Compound & System & Method & Remark & Result \\
\hline
gas-phase adduct of WOF4 with N2H4 preceding protonolysis to WO(NH2NH)F3 and HF & multiplicity: singlet & ωB97X-D3(BJ) & - & r_W–F (bond cleaved in the reaction) 1.87 Å; W-F MBO (bond broken on reaction) 0.96; r_H–N (bond cleaved in the reaction) 1.02 Å; H-N MBO (bond broken on reaction) 0.98; W–N separation for the bond created by the reaction 2.38 Å; Mayer bond order for the tungsten–nitrogen bond established in the course of the reaction 0.38 \\
transition state for the gas-phase reaction of WF6 with Si(OH)(NH2)3 to give W(OSi(NH2)3)F5 and HF & singlet path; second reactant: a molecular model of a silanol on nitride; surface modeled: silicon nitride & ωB97X-D3(BJ) & - & length of the breaking W–F bond 2.24 Å; bond order (Mayer) of the W–F bond undergoing cleavage 0.45; length of the breaking H–O bond 1.28 Å; bond order (Mayer) of the H–O bond undergoing cleavage 0.33; r(W–O) for the bond being formed 1.97 Å; Mayer bond index for the forming W-O bond 0.90 \\
TS for the gas-phase reaction of WF6 with C6H5OH to give W(OC6H5)F5 and HF & singlet path; second reactant: a molecular model of a phenolic hydroxyl; surface modeled: an oxidised carbon mask, or a resist & ωB97X-D3(BJ) & - & length of the breaking W–F bond 2.23 Å; bond order (Mayer) of the W–F bond undergoing cleavage 0.45; length of the breaking H–O bond 1.28 Å; bond order (Mayer) of the H–O bond undergoing cleavage 0.33; r(W–O) for the bond being formed 2.04 Å; Mayer bond index for the forming W-O bond 0.76 \\
gaseous WF2Cl2 & name: dichlorodifluorotungsten & ωB97X-D3(BJ) & - & W–F distance (center to ligand) 1.864 Å; W–Cl distance (center to ligand) 2.255 Å; Cl–W–Cl interatomic angle 102 °; θ(Cl–W–F) 110 °; F–W–F interatomic angle 114 ° \\
the gas-phase ligand exchange WF6 + AlI3 → WF5I + AlFI2 & - & ωB97X-D3(BJ) & - & length of the first reactant's tungsten–fluorine bond undergoing reaction 1.84 Å; W–F Mayer bond order in the first reactant (reacting bond) 1.09; Hirshfeld stockholder charge of the first reactant's tungsten atom 0.99 e; internuclear distance of the reacting Al–I bond in the second reactant 2.43 Å; MBO(Al–I) for the reacting bond in the second reactant 1.29; q(Al) (Hirshfeld, second reactant) 0.35 e \\
gaseous WFCl5 & - & PBE0-D3(BJ) & - & r(W-F) between the central atom and the ligand 1.850 Å; shortest W–Cl bond distance between the central atom and a ligand 2.268 Å; r_max(W–Cl), central atom to ligand 2.280 Å; partial charge on the central W from IAO population analysis 1.53 e; Bader charge of the central W atom 2.78 e \\
gas-phase reaction WF6 + SiH3OSiOSiH3 → W(SiF(OSiH3)2)F5 & second reactant: a molecular model of a twofold Si, which is a silylene; surface modeled: silica & ωB97X-D3(BJ) & - & length of the first reactant's tungsten–fluorine bond undergoing reaction 1.84 Å; W–F Mayer bond order in the first reactant (reacting bond) 1.09; Hirshfeld stockholder charge of the first reactant's tungsten atom 0.99 e \\
product adduct of the vapor-phase abstraction step WF6 + SiCl3 → WF5 + SiCl3F & 2S+1 = 2 & ωB97X-D3(BJ) & - & r_W–F (bond cleaved in the reaction) 2.31 Å; W-F MBO (bond broken on reaction) 0.18; Si–F separation for the bond created by the reaction 1.63 Å; Mayer bond order for the silicon–fluorine bond established in the course of the reaction 0.92 \\
product complex that precedes separation into WHF5 and SiF(NH2)3 in the vapor-phase WF6 + SiH(NH2)3 reaction & singlet; second reactant: a molecular model of a hydride on nitride; surface modeled: silicon nitride & ωB97X-D3(BJ) & - & r_W–F (bond cleaved in the reaction) 3.82 Å; W-F MBO (bond broken on reaction) 0.00; r_Si–H (bond cleaved in the reaction) 2.59 Å; Si-H MBO (bond broken on reaction) 0.00; W–H separation for the bond created by the reaction 1.68 Å; Mayer bond order for the tungsten–hydrogen bond established in the course of the reaction 0.94 \\
the gas-phase reaction WF6 + cyclo[NHSiH2NHSiH2] → W(NHSiH2NHSiH2F)F5 & second reactant: a molecular model of a silazane ring of two Si; surface modeled: silicon nitride & ωB97X-D3(BJ) & - & length of the first reactant's tungsten–fluorine bond undergoing reaction 1.84 Å; W–F Mayer bond order in the first reactant (reacting bond) 1.09; Hirshfeld stockholder charge of the first reactant's tungsten atom 0.99 e \\
activated complex in the gas-phase protolytic reaction WF6 + (CH3)3CNH2 → W((CH3)3CNH)F5 + HF & singlet pathway & ωB97X-D3(BJ) & - & length of the breaking W–F bond 2.45 Å; bond order (Mayer) of the W–F bond undergoing cleavage 0.28; length of the breaking H–N bond 1.50 Å; bond order (Mayer) of the H–N bond undergoing cleavage 0.22; r(W–N) for the bond being formed 2.04 Å; Mayer bond index for the forming W-N bond 0.97 \\
product complex for the gas-phase protonolysis reaction WF6 + H2O2 → W(OOH)F5 + HF & multiplicity: singlet & ωB97X-D3(BJ) & - & r_W–F (bond cleaved in the reaction) 3.69 Å; W-F MBO (bond broken on reaction) 0.04; r_H–O (bond cleaved in the reaction) 3.11 Å; H-O MBO (bond broken on reaction) 0.00; W–O separation for the bond created by the reaction 1.93 Å; Mayer bond order for the tungsten–oxygen bond established in the course of the reaction 1.49 \\
gaseous WF6(PH3) & - & PBE0-D3(BJ) & - & r(W-F) between the central atom and the ligand 1.831 Å; r(W-P) between the central atom and the ligand 4.661 Å; partial charge on the central W from IAO population analysis 2.48 e; Bader charge of the central W atom 3.57 e \\
gas-phase formation of W(SiCl3)F5 and HF from WF6 and SiHCl3 by silylation & - & ωB97X-D3(BJ) & - & length of the first reactant's tungsten–fluorine bond undergoing reaction 1.84 Å; W–F Mayer bond order in the first reactant (reacting bond) 1.09; Hirshfeld stockholder charge of the first reactant's tungsten atom 0.99 e; internuclear distance of the reacting H–Si bond in the second reactant 1.47 Å; MBO(H–Si) for the reacting bond in the second reactant 0.94 \\
first-order saddle point on the gas-phase ligand-exchange pathway from WF6 + BH3 to WHF5 + BH2F & S = 0 pathway, step 2 of 2 & ωB97X-V & - & r_W–F (bond cleaved in the reaction) 2.62 Å; W-F MBO (bond broken on reaction) 0.11; r_B–H (bond cleaved in the reaction) 2.01 Å; B-H MBO (bond broken on reaction) 0.09; W–H separation for the bond created by the reaction 1.72 Å; Mayer bond order for the tungsten–hydrogen bond established in the course of the reaction 0.84 \\
gaseous WF3Cl2⁻ & triplet, anion of: dichlorotrifluorotungsten & ωB97X-D3(BJ) & - & W–F distance (center to ligand) 1.885 Å; W–Cl distance (center to ligand) 2.402 Å; Cl–W–Cl interatomic angle 180 °; θ(Cl–W–F) 90 °; F–W–F interatomic angle 120 ° \\
gaseous WF5(NCO) & - & PBE0-D3(BJ) & - & r(W-F) between the central atom and the ligand 1.838 Å; r(W-N) between the central atom and the ligand 1.921 Å; partial charge on the central W from IAO population analysis 2.37 e; Bader charge of the central W atom 3.48 e \\
product complex that precedes separation into W(NH2)F5 and SiF(NH2)3 in the vapor-phase WF6 + Si(NH2)4 reaction & singlet; second reactant: a molecular model of an amino group; surface modeled: silicon nitride & ωB97X-D3(BJ) & - & r_W–F (bond cleaved in the reaction) 5.12 Å; W-F MBO (bond broken on reaction) 0.00; r_Si–N (bond cleaved in the reaction) 3.55 Å; Si-N MBO (bond broken on reaction) 0.00; W–N separation for the bond created by the reaction 1.90 Å; Mayer bond order for the tungsten–nitrogen bond established in the course of the reaction 1.45 \\
gas-phase WOF4 + Si2H6 ligand-exchange product complex before dissociation into WH(O)F3 and SiH3SiH2F & multiplicity: singlet & ωB97X-D3(BJ) & - & r_W–F (bond cleaved in the reaction) 2.45 Å; W-F MBO (bond broken on reaction) 0.14; r_Si–H (bond cleaved in the reaction) 3.84 Å; Si-H MBO (bond broken on reaction) 0.00; W–H separation for the bond created by the reaction 1.72 Å; Mayer bond order for the tungsten–hydrogen bond established in the course of the reaction 0.94 \\
gaseous WOF & - & PBE0-D3(BJ) & - & d(W-F), central atom to ligand 1.888 Å; d(W-O), central atom to ligand 1.686 Å; q(W) from IAO population analysis, central atom 1.13 e; Bader charge on the central W 1.64 e \\
first-order saddle point on the gas-phase ligand-exchange pathway from WOF4 + Zn(C2H5)2 to WO(C2H5)F3 + Zn(C2H5)F & singlet pathway & ωB97X-V & - & length of the breaking W–F bond 2.03 Å; bond order (Mayer) of the W–F bond undergoing cleavage 0.55; length of the breaking Zn–C bond 2.39 Å; bond order (Mayer) of the Zn–C bond undergoing cleavage 0.27; r(W–C) for the bond being formed 2.34 Å; Mayer bond index for the forming W-C bond 0.69 \\
an intermediate of the gas-phase ligand exchange WF6 + Al(N(CH3)2)3 → W(N(CH3)2)F5 + Al(N(CH3)2)2F & singlet, with both the old and the new bonds & ωB97X-D3(BJ) & - & r_W–F (bond cleaved in the reaction) 2.13 Å; W-F MBO (bond broken on reaction) 0.44; r_Al–N (bond cleaved in the reaction) 1.97 Å; Al-N MBO (bond broken on reaction) 0.56; W–N separation for the bond created by the reaction 2.18 Å; Mayer bond order for the tungsten–nitrogen bond established in the course of the reaction 0.76 \\
gas-phase reaction WF6 + Si(O)(OSiH3)2 → W(OSiF(OSiH3)2)F5 & second reactant: a molecular model of a silanone, which is an Si=O; surface modeled: silica & ωB97X-D3(BJ) & - & length of the first reactant's tungsten–fluorine bond undergoing reaction 1.84 Å; W–F Mayer bond order in the first reactant (reacting bond) 1.09; Hirshfeld stockholder charge of the first reactant's tungsten atom 0.99 e \\
product complex of the gas-phase reaction WF6 + Si(OH)(CH3)(OSiH3)2 → W(OSi(CH3)(OSiH3)2)F5 + HF & singlet; second reactant: a molecular model of a silanol beside a methyl; surface modeled: a low-k organosilicate & ωB97X-D3(BJ) & - & r_W–F (bond cleaved in the reaction) 3.83 Å; W-F MBO (bond broken on reaction) 0.02; r_H–O (bond cleaved in the reaction) 2.83 Å; H-O MBO (bond broken on reaction) 0.00; W–O separation for the bond created by the reaction 1.80 Å; Mayer bond order for the tungsten–oxygen bond established in the course of the reaction 1.37 \\
gaseous WF2 & - & PBE0-D3(BJ) & spin-orbit coupling is treated only roughly; a ground state's spin is unsure & r(W-F) between the central atom and the ligand 1.815 Å; partial charge on the central W from IAO population analysis 0.85 e; Bader charge of the central W atom 1.33 e \\
formation of WOF3 and HF from WOF4 and a free H atom via gas-phase abstraction & - & ωB97X-D3(BJ) & - & length of the first reactant's tungsten–fluorine bond undergoing reaction 1.85 Å; W–F Mayer bond order in the first reactant (reacting bond) 1.02; Hirshfeld stockholder charge of the first reactant's tungsten atom 1.01 e \\
gaseous WF(NH2) & name: amidofluorotungsten & ωB97X-D3(BJ) & a ground state's spin is unsure & internuclear separation R(W–F) 1.850 Å; internuclear separation R(W–N) 1.897 Å; θ(F–W–N) 153 ° \\
the transition state of the gas-phase abstraction WOF4 + H → WOF3 + HF & doublet path & ωB97X-D3(BJ) & - & length of the breaking W–F bond 1.94 Å; bond order (Mayer) of the W–F bond undergoing cleavage 0.74; r(H–F) for the bond being formed 1.37 Å; Mayer bond index for the forming H-F bond 0.21 \\
the gas-phase ligand exchange WF6 + SiH(CH3)3 → WHF5 + SiF(CH3)3 & - & ωB97X-D3(BJ) & - & length of the first reactant's tungsten–fluorine bond undergoing reaction 1.84 Å; W–F Mayer bond order in the first reactant (reacting bond) 1.09; Hirshfeld stockholder charge of the first reactant's tungsten atom 0.99 e; internuclear distance of the reacting Si–H bond in the second reactant 1.49 Å; MBO(Si–H) for the reacting bond in the second reactant 0.94; q(Si) (Hirshfeld, second reactant) 0.36 e \\
WF6·(CH3)2NNH2 adduct preceding gas-phase protolysis to W(CH3N(CH3)NH)F5 and HF & multiplicity: singlet & ωB97X-D3(BJ) & - & r_W–F (bond cleaved in the reaction) 1.88 Å; W-F MBO (bond broken on reaction) 0.96; r_H–N (bond cleaved in the reaction) 1.02 Å; H-N MBO (bond broken on reaction) 0.97; W–N separation for the bond created by the reaction 2.41 Å; Mayer bond order for the tungsten–nitrogen bond established in the course of the reaction 0.51 \\
gas-phase WOF4 + AlH(CH3)2 ligand-exchange product complex before dissociation into WH(O)F3 and Al(CH3)2F & multiplicity: singlet & ωB97X-V & - & r_W–F (bond cleaved in the reaction) 2.21 Å; W-F MBO (bond broken on reaction) 0.30; r_Al–H (bond cleaved in the reaction) 4.19 Å; Al-H MBO (bond broken on reaction) 0.00; W–H separation for the bond created by the reaction 1.70 Å; Mayer bond order for the tungsten–hydrogen bond established in the course of the reaction 0.97 \\
gas-phase WF6 + AlH3 ligand-exchange product complex before dissociation into WHF5 and AlH2F & multiplicity: singlet & ωB97X-D3(BJ) & - & r_W–F (bond cleaved in the reaction) 3.89 Å; W-F MBO (bond broken on reaction) 0.00; r_Al–H (bond cleaved in the reaction) 3.39 Å; Al-H MBO (bond broken on reaction) 0.00; W–H separation for the bond created by the reaction 1.69 Å; Mayer bond order for the tungsten–hydrogen bond established in the course of the reaction 0.91 \\